DFT results

| crystal | space group | theory | remark | bulk modulus K [GPa] |
|---|---|---|---|---|
| Ba2Cu3O5 (barium copper oxide) | Cmmm | DFT-PBEsol | - | 105 |
| intermetallic MgZn3La4Sn4 | C2/m | PET-OMat-S (machine-learned potential) | - | 53 |
| Ir4 P2 Sb2 Sc1 Ta2 Y1 | Pm | PET-OMAD-S (machine-learned potential) | - | 150 |
| Ga2 Li2 Se1 Te3 | C2 | MACE-MPA-0+D3(BJ) (machine-learned potential) | - | 36 |
| Mg4IrPtSi2 | P-6m2 | DFT-PBEsol | - | 113 |
| B2 K4 Li1 Na1 P4 | Cm | DFT (r2SCAN) | - | 23 |
| LuCuSrSe3 (lutetium copper strontium selenide) | Cmcm | DFT (r2SCAN) | - | 54 |
| CsRu2P2 (cesium ruthenium phosphide) | I4/mmm | hybrid DFT (HSE06) | - | 58 |
| La6IrTe2 | P-62m | DFT-PBEsol | - | 57 |
| intermetallic TiAlCoCu2 | Cmcm | MACE-MPA-0 (machine-learned potential) | - | 154 |
| Al2 Co2 Nb1 Pt2 Ti1 | C222 | MACE-MPA-0 (machine-learned potential) | - | 195 |
| Cd1 Hg2 Se2 Te3 Zn2 | Cm | Stillinger-Weber (force field) | - | 53 |
| SrAu3Zn2 | P6/mmm | PET-OMAD-S (machine-learned potential) | - | 89 |
| intermetallic AuAgIn | I4mm | DFT-PBEsol | - | 104 |
| intermetallic HfZrGa2 | I4_1md | MACE-MPA-0 (machine-learned potential) | - | 107 |
| Pt3ZnSb2 | Cmcm | SevenNet-l3i5 (machine-learned potential) | - | 106 |
| YMoN3 (yttrium molybdenum nitride) | P2_1/m | PET-OMat-S (machine-learned potential) | - | 118 |
| intermetallic Mg2Zr2Zn | I4/mmm | hybrid DFT (HSE06) | - | 69 |
| tin sesquiselenide | R-3m | rVV10 | - | 41 |
| Ac3La | Pm-3m | DFT-PBEsol | - | 26 |
| Au4 Br9 Cs4 I3 | Amm2 | PET-MAD-S 1.6 (machine-learned potential) | - | 15 |
| intermetallic Fe2CoNi | R3m | MACE-MPA-0 (machine-learned potential) | doubtful: the cell is unstable against strain in DFT | 152 |
| GaBiTe2 (gallium bismuth telluride) | R-3m | PET-MAD-S 1.6 (machine-learned potential) | - | 33 |
| intermetallic Ru2Ir3Zn | P4/mmm | DFT-PBEsol | - | 300 |
| intermetallic Co2NiAl5 | I4mm | DFT-PBEsol | - | 146 |
| HfZr2O (hafnium zirconium oxide) | C2/c | MACE-MPA-0 (machine-learned potential) | - | 147 |
| intermetallic Ca4Pt3 | R-3m | MACE-MPA-0 (machine-learned potential) | - | 57 |
| Ba3SrO4 (barium strontium oxide) | Cmmm | DFT (r2SCAN) | - | 79 |
| Ba2TiSnO6 (barium titanium tin oxide) | P4/mmm | SevenNet-l3i5+D3(BJ) (machine-learned potential) | - | 156 |
| intermetallic Pd4Ag2Au | C2 | PET-OMAD-S (machine-learned potential) | - | 160 |
| Ge3 Si3 Sn4 | Imm2 | DFT (LDA) | - | 64 |
| As3 Ba2 P3 | Cm | DFT-PBEsol | - | 43 |